Computed values

Compound & Symmetry & System & Theory & Remark & γ$_{surf}$ [J/m2] \\
\hline
U$_2$Ru$_5$In & Pbam, orthorhombic & (041) surface & DFT (r2SCAN) & - & 1.52 \\
Sr8Al12O24TeSe & P-43m & (310) surface & DFT (r2SCAN) & perhaps lowered by a distortion & 1.36 \\
half-Heusler MgPdSb & F-43m & (331) surface & r2SCAN+rVV10 & - & 1.14 \\
Mg4Ti5GeO16 & Cm & (11-2) surface & DFT (r2SCAN) & - & 1.17 \\